formula	space group	system	theory	remark	result
amorphous In-Ga-Zn oxide (In:Ga:Zn = 5:1:3)	-	O atom (bonded to 1 In and 2 Zn; to 2 In and 2 Zn without the defect; 1.67 Å from the defect) at interstitial H (charge +1; as a hydroxyl; nearest metals In at 2.5 Å, Ga at 2.5 Å, Zn at 2.9 Å, In at 2.9 Å and In at 3.1 Å)	HSE06 on r²SCAN geometries	such values missed their lab check; a learned potential made the glass; includes a lasting rearrangement of the glass; the sign means little, as η is near 1	quadrupole coupling C_Q of ¹⁷O 2.49 MHz
initially bare Mo(110), then modified (added H: 14.3 per nm²)	-	recoil ejection of MoH from the surface, kick along the outward normal to the group MoH as a whole with ligands that it shared with its neighbours, which has 10 Mo-Mo, 2 Mo-H and 2 H-Mo bonds to the surface and whose Mo lies 1.08 Å below the highest atom, 0.84 nm² cell at 0 K	PBEsol on r²SCAN geometries	the same calculation in r2SCAN missed its lab check on differences between elements' cohesive energies	frozen-atom removal energy (to take neutral MoH far away with every atom frozen) 10.07 eV
a-GaZnO (Ga:Zn = 2:1)	-	O atom (bonded to 2 Ga and 1 Zn; 2.56 Å from the defect) at an O vacancy (charge +2; the missing O was bonded to 2 Ga and 1 Zn; nearest metals Zn at 1.7 Å, Ga at 2.2 Å, Ga at 2.6 Å, Ga at 3.1 Å and Zn at 3.1 Å)	r²SCAN	not checked against measurements; a learned potential made the glass; includes a lasting rearrangement of the glass; without the cell's charged background, about 0.2 eV higher per unit of positive charge; with the core hole its sign may differ	initial-state O 1s binding-energy shift (relative to its element's mean in the defect-free film) 0.22 eV; initial-state O 1s binding-energy shift (relative to the same atom without the defect) 0.21 eV
elemental silicon	Fd-3m	interstitial Be at the 90° Shockley partial, Burgers vector 1/6⟨112⟩, line along ⟨110⟩, glide plane (111), core structure: glide set, with the single-period reconstruction, one defect per 15.4 Å of line	HSE06 on r²SCAN geometries	the same calculation in r2SCAN missed its lab check; the clean core has a lower form, which was corrected for	binding energy to the dislocation (positive if they attract, Fermi level 0.1 eV above the valence band) 0.58 eV; binding energy to the dislocation (positive if they attract, Fermi level 0.98 eV above the valence band) 1.32 eV
bare RuAl(110)	-	ordered monolayer of the alkyne C12H5F17 (R-C≡CH → RCC* + ½ H2, R = 1H,1H,2H,2H-perfluorodecyl), 3.19 molecules per nm², 2 per cell	optB88-vdW on rev-vdW-DF2 geometries	this kind of calculation missed its lab check; r2SCAN+rVV10's magnetism here may be an artefact; such changes were mostly too negative; noisy by about 0.05 eV	change in work function on coating 1.02 eV
Sn(NMe2)4 adsorbed on GaN(0001), with NH2 on three in four of the top Ga atoms and NH3 on the rest	-	adsorbed without dissociation, 0.95/nm²	r²SCAN+rVV10	the slab has an unscreened polarization field	deformation energy of the surface 0.02 eV; deformation energy of the adsorbate 0.03 eV; interaction energy of the deformed adsorbate and surface -0.76 eV; nonlocal dispersion term of the adsorption energy -0.53 eV
Al:Hf$_{0.75}$Zr$_{0.25}$O$_2$ in the non-polar Pbcn phase, with Al on 6.25% of cation sites and compensating V_O on 1.56% of O sites	-	zero pressure, one Hf$_{23}$Zr$_7$Al$_2$O$_{63}$ SQS	GGA-PBEsol	not checked against measurements	shortest edge of the pseudocubic cell 4.920 Å; middle edge of the pseudocubic cell 5.161 Å; longest edge of the pseudocubic cell 5.634 Å
MoO(HCl)(NH$_2$)Cl$_3$* → MoO(NH$_2$)Cl$_3$* + HCl* on the Mo/N-terminated β-Mo$_2$N(001) surface	-	-	harmonic transition-state theory on rev-vdW-DF2	this method missed its lab check on barriers; only an estimate, as no saddle converged	log10 of the forward rate constant in s⁻¹ (200 °C) 10.4; log10 of the forward rate constant in s⁻¹ (300 °C) 10.7; log10 of the forward rate constant in s⁻¹ (400 °C) 11.0; log10 of the backward rate constant in s⁻¹ (300 °C, per site at unit coverages) -8.3